hcp yttrium in P6<sub>3</sub>/mmc, hexagonal, -1.2% biaxial strain in the (0001) plane by MEAM (force field) -> E(ε) − E(0) 2.679 meV atom⁻¹, half-trace of the in-plane stress tensor (compression negative) -1.102 GPa